First-principles data

compound; symmetry; system; theory; remark; result
rhombohedral CdCsAs₃O₆; R3; -; r2SCAN; -; m_e* 0.90 m0
hexagonal ZnSnSeTe; P6₃mc; -; HSE06; -; "theoretical minimum vertical band gap 1.310 eV; m_h* (harmonic average over directions) 0.259 m0"
cubic Co₄IrTi; F4̄3m; uniaxially strained by +1.2% along [001]; PBEsol; -; volume 12 Å³/atom
tetragonal GaNi₉Ge₂; I4/mmm; 67% unlike-species pairs, I4/mmm ordering; PBEsol; -; formation energy per atom -0.3 eV/atom
hexagonal CuAu₂Y₃Mg₃; P6̄2m; -; PET-OMat-S (machine-learned potential); -; "shear modulus (VRH average) 22.64 GPa; E_VRH 60.63 GPa; C11 87.31 GPa; C12 48.22 GPa; C13 53.84 GPa; C33 78.49 GPa"
Cd2Cu5S7; R3m; -; r2SCAN; -; volume 19 Å³/atom
CrRu2Pt6; C2/m; on the lattice of CrRu2Rh6; HSE06; -; density of states within about 0.2 eV of the Fermi energy 0.749 states/eV per atom
tetragonal Co₄Pt; I4/m; -; LDA; -; "density of states within about 0.2 eV of the Fermi energy 1.089 states/eV per atom; spin polarization ratio near the Fermi energy -68.20 %; highest spin moment of any atom 1.706 Bohr magnetons"
cubic SnIr₇; Fm3̄m; -; LDA; -; formation energy per atom 0.0 eV/atom
rhombohedral ZnCePO; R3̄m; -; BEEF-vdW; -; "density of states within about 0.2 eV of the Fermi energy 1.213 states/eV per atom; spin polarization ratio near the Fermi energy 99.81 %; highest spin moment of any atom 0.903 Bohr magnetons"
face-centered cubic Rh; -; +2% (110) biaxial strain, out-of-plane dimension fixed; LDA; -; "density of states within about 0.2 eV of the Fermi energy 1.426 states/eV per atom; Fermi-surface average of v_F 5.698 10⁵ m/s"
cubic SnNiFe; F4̄3m; -; PBEsol; -; volume 16 Å³/atom
orthorhombic Sc₂PSe; Pmmn; -; r2SCAN; -; "density of states within about 0.2 eV of the Fermi energy 0.331 states/eV per atom; shear modulus (VRH average) 63.77 GPa; E_VRH 155.6 GPa; Hill-averaged Poisson ratio 0.220; longitudinal wave speed c_L in a polycrystal 6.483 km/s; S-wave velocity of the polycrystalline material 3.883 km/s"
triclinic Pb₄H₆Cl₁₀Si₄; P1̄; uniaxially strained by -1.2% along [100]; HSE06+D3(BJ); -; theoretical minimum vertical band gap 3.064 eV
orthorhombic Au₄HfScSi₂; Amm2; biaxial ε_∥ = -0.8%, (001) plane; optB88-vdW; -; density of states within about 0.2 eV of the Fermi energy 0.293 states/eV per atom
In7GaSb8; P-4m2; +1.6% uniaxial strain along [110]; PET-MAD-S 1.6+D3(BJ) (machine-learned potential); -; volume 34 Å³/atom
rhombohedral Cd₆MgS₇; R3m; -; PBEsol; -; volume 24 Å³/atom
rhombohedral GaAl₃P₃Bi; R3m; -; LDA; doubtful: the gap is so narrow that the bands may be inverted; m_h* (harmonic average over directions) 0.225 m0
rhombohedral ZnFe₆Si; R3̄m; -; PBEsol; -; "density of states within about 0.2 eV of the Fermi energy 0.895 states/eV per atom; spin polarization ratio near the Fermi energy -22.31 %; highest spin moment of any atom 2.315 Bohr magnetons"
monoclinic CdAg₂GeS₃Te; Pc; -; r2SCAN; -; volume 25 Å³/atom
tetragonal AlCa₂LiSe₄; I4̄; -; PBEsol; -; formation energy per atom -1.4 eV/atom
Pt5NiAs; P4/mmm; -; BEEF-vdW; -; formation energy per atom -0.1 eV/atom
LiAg3; Pm-3m; -; PBEsol; -; volume 16 Å³/atom
orthorhombic ordered InP₀.₂As₀.₈; Imm2; -; PBEsol; -; formation energy per atom -0.2 eV/atom